Computed values

With PBEsol, we obtain for TiVC2 (I41/amd) (compare: mixture) a band gap in PBEsol of 0.00 eV.
Calculations on Tl2PbCdSe4 (C2) (compare: mixture) with PBEsol yield a band gap in PBEsol of 0.39 eV.